Computed values

formula  space group  method  result
YZn3Ga2  Immm  r2SCAN  mean Bader basin volume (Y) 15.8 Å³; mean Bader basin volume (Zn) 17.4 Å³; mean Bader basin volume (Ga) 19.4 Å³
Nb-Ru-Pd compound Nb$_6$RuPd  No. 139  r2SCAN  mean Bader basin volume (Nb) 16.2 Å³; mean Bader basin volume (Ru) 20.4 Å³; mean Bader basin volume (Pd) 19.0 Å³
Ti3Cu3Ga2  Pmmm  r2SCAN  mean Bader basin volume (Ti) 11.2 Å³; mean Bader basin volume (Cu) 15.1 Å³; mean Bader basin volume (Ga) 17.6 Å³
Tl$_3$PaSb$_3$S$_8$  No. 166  r²SCAN+rVV10  mean Bader basin volume (Tl) 30.5 Å³; mean Bader basin volume (Pa) 20.1 Å³; mean Bader basin volume (Sb) 20.3 Å³; mean Bader basin volume (S) 28.7 Å³
manganese ruthenium arsenide MnRuAs$_2$  No. 31  r2SCAN  mean Bader basin volume (Mn) 10.7 Å³; mean Bader basin volume (Ru) 16.0 Å³; mean Bader basin volume (As) 18.1 Å³
SrGa2TiO6  C2/c  r2SCAN  mean Bader basin volume (Sr) 17.6 Å³; mean Bader basin volume (Ga) 8.1 Å³; mean Bader basin volume (Ti) 8.6 Å³; mean Bader basin volume (O) 16.2 Å³
aluminum vanadium molybdenum oxide AlVMoO$_7$  No. 62  r2SCAN  mean Bader basin volume (Al) 3.1 Å³; mean Bader basin volume (V) 7.3 Å³; mean Bader basin volume (Mo) 10.9 Å³; mean Bader basin volume (O) 16.3 Å³
Mn-Co-Ga compound Mn$_5$Co$_6$Ga  No. 65  r2SCAN  mean Bader basin volume (Mn) 10.4 Å³; mean Bader basin volume (Co) 12.2 Å³; mean Bader basin volume (Ga) 11.8 Å³